According to hybrid DFT (HSE06), ScPt3Al2 (P63/mmc) has an electronic density of states near the Fermi level (within about 0.4 eV) of 0.197 states/eV per atom.
According to HSE12s, Fe4Ge (I4/m) has a calculated VBM–CBM gap of 0.00 eV.
At the DFT (r2SCAN) level, ordered Fe2Ga0.5Al2.5 (P4/mmm) shows a calculated VBM–CBM gap of 0.00 eV.
At the optB88-vdW level, a (1 0 0)-oriented AuPd surface (Pmma) (9.3-Å-thick slab) (remark: doubtful: it includes the strain energy of another functional's geometry) shows a surface energy per unit area of 1.29 J/m².